Simulation summary

monoclinic AgCdInSe<sub>3</sub> [Cc, #9] by r2SCAN+rVV10 → D<sub>calc</sub> 5.68 g/cm3, energy relative to the most stable decomposition products 11 meV atom⁻¹, crystal binding energy relative to isolated atoms 3.11 eV atom⁻¹
Bi2O2Se [I4/mmm] by r2SCAN+rVV10 → D<sub>calc</sub> 9.55 g/cm3, energy relative to the most stable decomposition products -69 meV atom⁻¹, crystal binding energy relative to isolated atoms 3.78 eV atom⁻¹
orthorhombic La<sub>2</sub>InSb [Cmcm, #63] by r2SCAN → D<sub>calc</sub> 6.14 g/cm3, energy relative to the most stable decomposition products 26 meV atom⁻¹, crystal binding energy relative to isolated atoms 4.27 eV atom⁻¹, total density of states (TDOS) at E<sub>F</sub> 0.44 per eV per atom
orthorhombic Sc<sub>2</sub>Mg<sub>3</sub>Tl<sub>3</sub> [Pmmm, #47] by r2SCAN → D<sub>calc</sub> 7.16 g/cm3, energy relative to the most stable decomposition products 15 meV atom⁻¹, crystal binding energy relative to isolated atoms 2.65 eV atom⁻¹, total density of states (TDOS) at E<sub>F</sub> 0.44 per eV per atom
orthorhombic BaIn<sub>4</sub>Se<sub>7</sub> [Pmn2<sub>1</sub>, #31] by r2SCAN+rVV10 → D<sub>calc</sub> 5.36 g/cm3, energy relative to the most stable decomposition products 34 meV atom⁻¹, crystal binding energy relative to isolated atoms 3.62 eV atom⁻¹
monoclinic ScTa<sub>3</sub>O<sub>9</sub> [C2/c, #15] by r2SCAN+rVV10 → D<sub>calc</sub> 5.81 g/cm3, energy relative to the most stable decomposition products 258 meV atom⁻¹, crystal binding energy relative to isolated atoms 7.28 eV atom⁻¹
trigonal Ba<sub>8</sub>Bi<sub>15</sub>SbO<sub>48</sub> [P312, #149] by r2SCAN → D<sub>calc</sub> 6.79 g/cm3, energy relative to the most stable decomposition products 1 meV atom⁻¹, crystal binding energy relative to isolated atoms 4.13 eV atom⁻¹
tetragonal Sc<sub>4</sub>GaS<sub>3</sub> [I4/mmm, #139] by r2SCAN → D<sub>calc</sub> 3.87 g/cm3, energy relative to the most stable decomposition products 23 meV atom⁻¹, crystal binding energy relative to isolated atoms 5.23 eV atom⁻¹, total density of states (TDOS) at E<sub>F</sub> 0.25 per eV per atom
orthorhombic Cu<sub>2</sub>GeTe<sub>2</sub>S [Imm2, #44] by r2SCAN → D<sub>calc</sub> 5.67 g/cm3, energy relative to the most stable decomposition products 57 meV atom⁻¹, crystal binding energy relative to isolated atoms 3.36 eV atom⁻¹, total density of states (TDOS) at E<sub>F</sub> 0.22 per eV per atom
orthorhombic LiCuMg<sub>28</sub>Al<sub>2</sub>O<sub>32</sub> [Cmmm, #65] by r2SCANh → D<sub>calc</sub> 3.74 g/cm3, energy relative to the most stable decomposition products 36 meV atom⁻¹
trigonal HgSb<sub>2</sub> [P-3m1, #164] by r2SCAN → D<sub>calc</sub> 8.26 g/cm3, energy relative to the most stable decomposition products 40 meV atom⁻¹, crystal binding energy relative to isolated atoms 1.81 eV atom⁻¹, total density of states (TDOS) at E<sub>F</sub> 0.30 per eV per atom
orthorhombic Sr<sub>2</sub>CaWO<sub>6</sub> [Pmmn, #59] by r2SCAN → D<sub>calc</sub> 5.77 g/cm3, energy relative to the most stable decomposition products 65 meV atom⁻¹, crystal binding energy relative to isolated atoms 6.06 eV atom⁻¹
Hg3BeTe4 [I-42m] by r2SCAN+rVV10 → D<sub>calc</sub> 7.50 g/cm3, energy relative to the most stable decomposition products 14 meV atom⁻¹, crystal binding energy relative to isolated atoms 2.24 eV atom⁻¹
orthorhombic TiNb<sub>2</sub>C<sub>3</sub> [Immm, #71] by r2SCAN → D<sub>calc</sub> 6.85 g/cm3, energy relative to the most stable decomposition products -5 meV atom⁻¹, crystal binding energy relative to isolated atoms 7.52 eV atom⁻¹, total density of states (TDOS) at E<sub>F</sub> 0.32 per eV per atom
cubic Mg<sub>3</sub>TiNi<sub>2</sub> [Fd-3m, #227] by r2SCAN → D<sub>calc</sub> 4.11 g/cm3, energy relative to the most stable decomposition products -30 meV atom⁻¹, crystal binding energy relative to isolated atoms 3.43 eV atom⁻¹, total density of states (TDOS) at E<sub>F</sub> 0.43 per eV per atom
rhombohedral NiGe<sub>64</sub> [R-3m, #166] by r2SCAN → D<sub>calc</sub> 5.32 g/cm3, energy relative to the most stable decomposition products 29 meV atom⁻¹, crystal binding energy relative to isolated atoms 3.87 eV atom⁻¹
MoOsBe4 [F-43m] by r2SCAN → D<sub>calc</sub> 9.05 g/cm3, energy relative to the most stable decomposition products -10 meV atom⁻¹, crystal binding energy relative to isolated atoms 5.19 eV atom⁻¹, total density of states (TDOS) at E<sub>F</sub> 0.34 per eV per atom
sulvanite-type copper vanadium telluride [P-43m, #215] by r2SCAN+rVV10 → D<sub>calc</sub> 6.23 g/cm3, energy relative to the most stable decomposition products -28 meV atom⁻¹, crystal binding energy relative to isolated atoms 3.68 eV atom⁻¹
TiIrZn2 [Fm-3m] by r2SCAN → D<sub>calc</sub> 11.04 g/cm3, energy relative to the most stable decomposition products 120 meV atom⁻¹, crystal binding energy relative to isolated atoms 4.11 eV atom⁻¹, total density of states (TDOS) at E<sub>F</sub> 0.38 per eV per atom
hexagonal Ba<sub>2</sub>RhAg [P6<sub>3</sub>/mmc, #194] by vdW-DF-cx → D<sub>calc</sub> 5.52 g/cm3, energy relative to the most stable decomposition products 83 meV atom⁻¹, total density of states (TDOS) at E<sub>F</sub> 0.27 per eV per atom
orthorhombic Co<sub>3</sub>Al<sub>2</sub>B<sub>2</sub> [Cmmm, #65] by r2SCAN+rVV10 → D<sub>calc</sub> 6.23 g/cm3, energy relative to the most stable decomposition products 46 meV atom⁻¹, crystal binding energy relative to isolated atoms 5.36 eV atom⁻¹, total density of states (TDOS) at E<sub>F</sub> 0.30 per eV per atom
SnIrSe [Pbca] by optB86b-vdW → D<sub>calc</sub> 10.69 g/cm3, energy relative to the most stable decomposition products 26 meV atom⁻¹
monoclinic HfV<sub>3</sub>O<sub>9</sub> [P2<sub>1</sub>/c, #14] by r2SCAN+U → D<sub>calc</sub> 4.42 g/cm3, energy relative to the most stable decomposition products 48 meV atom⁻¹
Sr16YSc15O40 [Cm] by r2SCAN → D<sub>calc</sub> 4.43 g/cm3, energy relative to the most stable decomposition products 76 meV atom⁻¹, crystal binding energy relative to isolated atoms 6.28 eV atom⁻¹